When La2MnFeO6 (P-1, triclinic) is calculated with r²SCAN+U, the effective density of valence states at 300 K is 2.5e+20 per cm³, the distance to the next valence band of its spin is 2.00 eV and the distance to the valence top of the other spin is 0.64 eV.
When TiVO3 (P1, triclinic) is calculated with r²SCAN+U, the effective density of valence states at 300 K is 1.1e+21 per cm³, the distance to the next valence band of its spin is 0.03 eV and the distance to the valence top of the other spin is 0.15 eV.
We ran r²SCAN+U on Zn3Mn9O16 (P-4m2) and found that its effective density of valence states at 300 K is 2.1e+20 per cm³, its distance to the next valence band of its spin is 0.11 eV and its distance to the valence top of the other spin is 0.14 eV.
When CsGdP4O12 (P21/c, monoclinic) is calculated with r²SCAN, the effective density of valence states at 300 K is 1.2e+21 per cm³, the distance to the next valence band of its spin is 0.00 eV and the distance to the valence top of the other spin is 0.03 eV.
When Cs3MnCl7 (P4/mbm, tetragonal) is calculated with r²SCAN+U+rVV10, the effective density of valence states at 300 K is 1.7e+21 per cm³, the distance to the next valence band of its spin is 0.00 eV and the distance to the valence top of the other spin is 0.01 eV.
When Rb2AgGdCl6 (Fm-3m) is calculated with r²SCAN+rVV10, the effective density of valence states at 300 K is 3.5e+20 per cm³, the distance to the next valence band of its spin is 0.00 eV and the distance to the valence top of the other spin is 0.05 eV.
When Rb2RuBr6 (Fm-3m) is calculated with r²SCAN+rVV10, the effective density of valence states at 300 K is 3.3e+20 per cm³, the distance to the next valence band of its spin is 0.57 eV and the distance to the valence top of the other spin is 0.51 eV.
When Ag3PdF6 (P21/c, monoclinic) is calculated with r²SCAN, the effective density of valence states at 300 K is 3.5e+19 per cm³, the distance to the next valence band of its spin is 0.25 eV and the distance to the valence top of the other spin is 0.66 eV.
When CrGe2Br6 (C2/m, monoclinic) is calculated with r²SCAN+U+rVV10, the effective density of valence states at 300 K is 1.6e+20 per cm³, the distance to the next valence band of its spin is 0.71 eV and the distance to the valence top of the other spin is 1.12 eV.
When calcium neptunate (C2/m, monoclinic) is calculated with r²SCAN, the effective density of valence states at 300 K is 2.3e+20 per cm³, the distance to the next valence band of its spin is 1.14 eV and the distance to the valence top of the other spin is 1.23 eV.
When Tl2PuI4Br2 (C2/m) is calculated with r²SCAN+rVV10, the effective density of valence states at 300 K is 8.1e+19 per cm³, the distance to the next valence band of its spin is 0.07 eV and the distance to the valence top of the other spin is 0.15 eV.
When nickel(II) titanate (P1, triclinic) is calculated with r²SCAN+U, the effective density of valence states at 300 K is 3.8e+20 per cm³, the distance to the next valence band of its spin is 0.19 eV and the distance to the valence top of the other spin is 0.04 eV.